Computed values

Ni6PGaSn [P-6] by r2SCAN meta-GGA (remark: doubtful: it includes the strain energy of another functional's geometry) -> ΔH_mix relative to Ni6PSn2 (P-62m) and Ni6PGa2 (P-62m) -0.568 meV per atom